Computed values

[DFT-HSE06] AlN, N_Al, charge +3, spin 1/2, about Cs symmetry, nucleus: Al with 4 N at 1.88 to 1.91 Å, 4.77 Å from the atom with the most spin, mean of 2 alike: spin density integrated over the atom's Voronoi cell = 0.000 electrons
[r²SCAN+rVV10] porous organosilicate glass (SiCOH) with two methyl groups to three Si (modelled as Si27C18O45H54), over 5 cells of 144 atoms (remark: the glass is a bond-switching model): density = 1.32 g/cm³
[DFT (LDA)] Sr-doped antipolar orthorhombic Pbca ZrO₂ with 3.12% Sr on the cation sites and 1.56% charge-compensating O vacancies on the O sites, no applied stress, one SQS realization with cell contents Zr₃₁SrO₆₃ (remark: not checked against measurements): relative energy (polar Pca2_1 phase = 0) = -12.1 meV per formula unit
[DFT-PBEsol] Al₃Pd₂ (space group P3̄m1), Oᵢ (remark: not checked against measurements): defect formation energy relative to the lowest-energy O site at the Pd-rich limit where a native defect becomes spontaneous = 0.48 eV, defect formation energy relative to the lowest-energy O site at the Al-rich limit where a native defect becomes spontaneous = 1.38 eV, E_f − E_f,min for O sites at mid-range chemical potentials = 0.93 eV
[rev-vdW-DF2 with spin-orbit coupling] a 3-layer stack of WSi2N4 in AbBcBbA CaAbAaC AcCbCcA stacking, sites lettered from the bottom, anions in capitals (remark: not checked against measurements): vacuum-aligned VBM at Γ (upper-side vacuum) = -5.310 eV, layer 1 contribution to the VBM (layers counted from the bottom) = 3 %, layer 2 contribution to the VBM (layers counted from the bottom) = 59 %, layer 3 contribution to the VBM (layers counted from the bottom) = 38 %, K-point conduction-band minimum (CBM) measured from the upper-surface vacuum level = -3.458 eV, layer 1 character of the conduction-band minimum (bottom layer = 1) = 100 %
[r²SCAN+rVV10//rev-vdW-DF2] Co(CH3N(CH3)CH2CHN(CH3)CH3)Cl adsorbed on Co(0001) (remark: the same calculation in rev-vdW-DF2 missed its lab check): formation energy (reference states: Co(s), CH₄(g), NH₃(g), HCl(g), H₂(g)) = 4.31 eV
[rev-vdW-DF2] CHC adsorbed on Rh(111) already carrying 13.9 O adatoms per square nanometre, slab cell with a surface area of 1.01 nm²: net QTAIM charge on the adsorbate = -0.17 e, change in work function due to adsorption = -0.65 eV, highest-frequency harmonic mode of the adsorbate = 3340 cm^-1
[ωB97M-V//ωB97X-D3(BJ)] gaseous SiF2(NH2), name: amidodifluorosilicon: Si 3p character of the excess-electron orbital in the relaxed anion = 36 %, Si 3s character of the excess-electron orbital in the relaxed anion = 36 %, F 2p character of the excess-electron orbital in the relaxed anion = 11 %, N 2p character of the excess-electron orbital in the relaxed anion = 6 %, weight of the relaxed anion's excess-electron orbital outside the span of the occupied free-atom shells = 6 %, excess-electron orbital RMS radius (optimised anion) = 1.7 Å
[ωB97M-V//ωB97X-D3(BJ)] gas-phase dissociative ionization e⁻ + ZrCl3(Me-amd) → ZrCl2(Me-amd) + Cl⁺ + 2 e⁻, Me-amd: N,N'-dimethylacetamidinato (remark: not checked against measurements): thermochemical threshold at 0 K = 17.72 eV
[B2GP-PLYP-D3(BJ)//ωB97X-D3(BJ)] gaseous AlCl2(dmp), name: dichloro(3-dimethylaminopropyl)aluminium (remark: not checked against measurements): ionisation energy (vertical) = 9.45 eV, adiabatic IE = 8.31 eV
[harmonic transition-state theory on optB88-vdW//rev-vdW-DF2] the reaction Mo(PhEt)* → Mo* + PhEt* on Mo(110) precovered with 8.0 O per nm², 1.12 nm² cell, PhEt: ethylbenzene (remark: the same calculation in rev-vdW-DF2 missed its lab check on clean surfaces' barriers; the layer rearranges into a higher form than its reference, and a lower one may exist; only an estimate, as no saddle converged): log10 of the site-normalized backward rate constant in s⁻¹ at unit coverages, 300 °C = 1.7
[r²SCAN+rVV10] bare anatase TiO2(101), etch step *TiF2 + HF(g) → *TiF2-F + H (on 1 O) (HF splitting its H-F bond; once the site has reacted with 2 HF), 1.16 nm² cell: length of the newly formed Ti-F bond in the product = 1.90 Å
[HSE06 ΔSCF on r²SCAN+rVV10 geometries] amorphous Al₂O₃ surface at a coverage of 7.2 F atoms per nm², surface F atom (bonded to Al; accepting an H bond from F; 0.4 Å above the adsorbate-free surface's top heavy atom) beside intact adsorbed HF, coverage = 0.90/nm2 (remark: its lab check passed, but had no case like this; one small patch, and a learned potential made the glass; the surface is metastable, as it has a lower form; at best metastable, as a reacted form is lower; a bond of the surface opens): BE(F 1s) relative to E_vac of the surface prior to adsorption (single-line experimental calibration) = 692.59 eV
[DFT-PBEsol] TiN, F_N (remark: not checked against measurements): defect relaxation volume = 4.3 Å3, dE_f/dε for biaxial strain in the (001) plane, tension positive = -129 meV/%, slope of defect formation energy vs. axial tensile strain, uniaxial stress in the [100] direction = -54 meV/%
[rev-vdW-DF2] the reaction CCHCHCHC* → CHCHCHC* + C* on Si-terminated hexagonal MoSi2(10-11) (remark: not checked against measurements): ΔEr (each adsorbed species calculated separately) = 0.16 eV
[ωB97X-D3(BJ)] gaseous Mo(iPrCp)2H2, name: dihydridobis(isopropylcyclopentadienyl)molybdenum: Hirshfeld charge q(Mo) = 0.35 e, Hirshfeld charge on each isopropylcyclopentadienyl ligand = -0.07 e, lowest Hirshfeld charge of any monatomic H ligand on the Mo centre = -0.11 e, Hirshfeld charge of the most positive terminal H attached to the central Mo = -0.09 e
[rev-vdW-DF2] the reaction SiClF3* → SiF3* + Cl* on Si-terminated NiSi2(111) (remark: this method missed its lab check): activation energy (Ea) relative to the adsorbed reactant state = 0.71 eV, apparent activation energy relative to the gas-phase reactant = 0.45 eV
[ωB97X-D3(BJ)] gaseous InMe2(CH2SiMe3)⁺, doublet, cation of: dimethyl(trimethylsilylmethyl)indium: shortest centre–ligand In–C bond distance = 2.100 Å, longest In–C distance from the central atom to a ligand = 2.465 Å, smallest ∠(C–In–C) = 99 degrees, max. bond angle C-In-C = 159 degrees
[transition-state theory on RPBE with PBEsol's prefactor] a single Ru adatom at an A step (with a square microfacet), with Ag in every third site of its edge, of Ru(0001) (remark: the same calculation in r2SCAN+rVV10 missed its lab check on barriers; the adatom is metastable, as it's lower once it enters or rearranges the surface; the added element's arrangement is assumed; the prefactor is assumed, and may be tenfold off): rate constant k(25 °C) per path for descent of the step by the exchange mechanism = 18000 s⁻¹, rate constant k(100 °C) per path for descent of the step by the exchange mechanism = 800000 s⁻¹, rate constant k(250 °C) per path for descent of the step by the exchange mechanism = 6.3e+07 s⁻¹, rate constant k(400 °C) per path for descent of the step by the exchange mechanism = 7.1e+08 s⁻¹
[optB88-vdW//rev-vdW-DF2] decomposition of Al(C₂H₅)₃* to Al(C₂H₅)₂* + C₂H₅* on the (111) face of Al₃Sc terminated by both aluminum and scandium and carrying 16.4 Al adatoms per square nanometer, slab cell with a surface area of 1.16 nm² (remark: the same calculation in rev-vdW-DF2 missed its lab check on clean surfaces' barriers): apparent activation energy relative to the gas-phase reactant = -1.23 eV, ETS(covered) − ETS(clean), both relative to the gas phase = 0.04 eV
[DFT-r2SCAN] amorphous InGaZnO_x (In/Ga/Zn molar ratio 2/1/1), In atom (bonded to 5 O; 3.54 Å from the defect) at an O vacancy holding two H (charge 0; as two H on metals; the missing O was bonded to 4 In; nearest metals In at 1.9 Å, In at 2.4 Å, In at 2.6 Å, In at 3.5 Å and In at 3.6 Å) (remark: such values missed their lab check, which had only other elements; a learned potential made the glass; includes a lasting rearrangement of the glass): C_Q(¹¹⁵In) = -240 MHz, quadrupolar asymmetry = 0.26
[LAK on r²SCAN geometries] amorphous ternary oxide containing indium and gallium in a mole ratio of 3 to 1, O atom (bonded to 2 In and 1 Ga; 2.34 Å from the defect) at interstitial H (charge -1; as H on metal; nearest metals In at 1.8 Å, In at 2.0 Å, Ga at 2.8 Å, In at 3.0 Å and Ga at 3.7 Å) (remark: such values missed their lab check; a learned potential made the glass; usually not the lowest form at this charge): ¹⁷O NMR quadrupolar coupling parameter C_Q = 2.80 MHz
[BEEF-vdW on rescaled rev-vdW-DF2 geometries] boron substituted for one silicon atom 2.6 Å beneath the silicon-terminated (011) surface of RhSi with the MnP-type structure, c > a > b cell setting (remark: the same calculation in rev-vdW-DF2 missed its lab check on pure metals): formation energy of substitutional B at the Si site relative to BH₃(g) − 3/2 H₂(g) and Si(s) = 0.93 eV, energy of segregation from the corresponding site 4.2 Å deep to this site (negative if favorable) = -0.06 eV
[r²SCAN+rVV10] antipolar orthorhombic (Pbca) ZrO2 with La on 6.25% of the cation sites, compensating vacancies on 1.56% of the O sites and uncompensated vacancies on 1.56% of the O sites, stress-free, one quasi-random Zr30La2O62 cell: cell volume normalised by the number of cation sites = 34.19 Å3